ordered ZnS0.5Se0.5 [P63mc]
functional: PET-OMAD-S (machine-learned potential)
atomic volume: 20.8 Å^3/atom

CdTiCl6, 2D form
functional: GGA-PBE
calculated band-gap energy: 2.06 eV

ordered Ta0.25Nb0.75O2 [C2/m], +2% [100] uniaxial strain
functional: GGA-PBE
electronic DOS in a window of about ±0.4 eV centered on the Fermi energy: 0.460 states/eV per atom
strain energy Es: 2.403 meV atom⁻¹
longitudinal stress in uniaxial tension (+) or compression (−): 3.369 GPa

InGa3Se3S [P3m1], at a pressure of 4 GPa
functional: r2SCAN+rVV10
remark: without LO-TO splitting
highest phonon wavenumber at q = 0 (without LO–TO splitting): 340 cm⁻¹

AgCuAs2S2 [Pmn21], -1% biaxial strain in the (010) plane
functional: GGA-PBE
electronic DOS in a window of about ±0.4 eV centered on the Fermi energy: 0.089 states/eV per atom
strain energy Es: 1.302 meV atom⁻¹
mean in-plane stress σ∥ (positive = tensile): -0.904 GPa

ordered Co2Si0.75Ge0.25 [Pm], (001) biaxial strain, ε = +0.5%
functional: MACE-MPA-0 (machine-learned potential)
atomic volume: 10.9 Å^3/atom

NaCl-type CeO
functional: r²SCAN
remark: doubtful
electronic DOS in a window of about ±0.2 eV centered on the Fermi energy: 0.924 states/eV per atom

HfTaC2 [Pm], +1.5% shear deformation between [001] and [010]
functional: r²SCAN
average nearest-neighbor distance: 2.248 angstrom
shortest bond length from Hf to its first coordination sphere: 2.272 angstrom
d_max from Hf to its first coordination shell: 2.321 angstrom

ordered Ga0.5Al0.5P [P-4m2], same cell size and shape as GaAlAs2
functional: PET-OMAD-S+D3(BJ) (machine-learned potential)
polycrystalline shear modulus in the Voigt-Reuss-Hill approximation: 42.17 GPa
polycrystalline Young's modulus (Hill): 99.42 GPa
c11: 114.7 GPa
c12: 8.89 GPa
c13: 31.27 GPa
c33: 92.31 GPa

CuPdSn [I4/mmm]
functional: GGA-PBE
lowest optical phonon frequency at Γ (imaginary shown as negative): 73.28 cm⁻¹

Ga2ScIn3N6 [C2]
functional: GGA-PBEsol
direction-averaged hole mass mh (harmonic mean): 0.610 m_0

PbB2CGe [Ima2], at a pressure of 3 GPa
functional: GGA-PBEsol
atomic volume: 15.0 Å^3/atom

YInAlN3 [P-3m1], 0% unlike-species pairs, P-3m1 ordering
functional: r²SCAN
formation energy: -0.92 eV atom⁻¹

Pd3As2Se2 [C2/m]
functional: GGA-PBEsol
calculated band-gap energy: 0.00 eV

Li2Mg2CO [R3m], at a pressure of 6 GPa
functional: MACE-MPA-0+D3(BJ) (machine-learned potential)
atomic volume: 10.3 Å^3/atom

Cr2WAlN4 [P3m1]
functional: MACE-MPA-0 (machine-learned potential)
formation energy: -0.55 eV atom⁻¹